Computed values

- β-phase Si3N4(0001) with surface group densities of 6.0 nm⁻² (NH2) and 6.0 nm⁻² (NH), reaction N-H* + Ir(acac)3 → N-Ir(acac)2* + Hacac (first ligand exchange), in-plane supercell area 1.50 nm²: RPBE//r2SCAN+rVV10 (remark: not checked against measurements) ΔE_des of the gaseous product -0.67 eV